Calculations on a (112̄0) slab of Al1 As1 B1 Sb1 (P3m1, No. 156) (film thickness 7.5 Å) with PBEsol yield a surface energy per unit area of 0.16 J/m².
Calculations on a (001) slab of ullmannite-type PdSbS (film thickness 6.3 Å) with PET-OMat-S (machine-learned potential) yield a surface energy per unit area of 0.41 J/m².
Calculations on the point defect Sn_{Sb} in sodium orthoantimonate (P4̄3n, No. 218) (substitution level 1/4) with PBEsol yield a theoretical max. energy gap near EF of 2.165 eV and a theoretical E_gap (HOMO-LUMO) of 0.000 eV.
Calculations on Al6 As3 P1 Sb2 (P1, No. 1) with LDA yield a theoretical max. energy gap near EF of 0.460 eV and a theoretical E_gap (HOMO-LUMO) of 0.460 eV.